Q: What does r²SCAN + a Boltzmann size-effect model give for Ta3B4 (Immm) (no grain boundaries, completely diffuse surface scattering, orientation average) (remark: not checked against measurements; its bulk resistivity comes from a calculation that missed its lab check)?
A: The 295 K resistivity of a 5 nm-thick film is 19.7 μΩ-cm, the 295 K resistivity of a 10 nm-thick film is 14.8 μΩ-cm, the 295 K resistivity of a 20 nm-thick film is 12.2 μΩ-cm and the 295 K resistivity of a 50 nm-thick film is 10.6 μΩ-cm.

Task: estimate the HSE06 hybrid DFT result for a substitutional Co impurity at the Mg site in CdMg3Te4 (P-43m) (alloy with an ordered atomic arrangement) (remark: this method missed its lab check).
Answer: most positive thermodynamically stable charge state 0.00 e and minimum stable charge state -1 e

Q: What does HSE06 hybrid DFT give for a Zr atom (bonded to 1 H at 1.90 Å and 6 O at 2.16 to 2.30 Å; bonded to the added H; 1.3 Å into the orthorhombic Hf0.5Zr0.5O2 from the interface) at an O vacancy with added 2 H (charge -2; 0.1 Å into the amorphous SiO2 from the interface) in a stack of o-Hf0.5Zr0.5O2(100) on a-SiO2 (remark: one small model of the interface; the alloy is an ordered stand-in)?
A: The Zr IAO charge (ground state) is 1.23 e.

Q: What does LAK on r²SCAN geometries give for a Ga atom (bonded to 4 O; 3.82 Å from the defect) at an O vacancy (charge 0; the missing O was bonded to 3 Ga; nearest metals Ga at 1.5 Å, Ga at 1.5 Å, Ga at 3.4 Å, Ga at 3.7 Å and Ga at 3.7 Å) in amorphous In-Ga oxide (In:Ga = 1:5) (remark: such values missed their lab check; a learned potential made the glass; includes a lasting rearrangement of the glass)?
A: The C_Q(⁷¹Ga) is 23.1 MHz.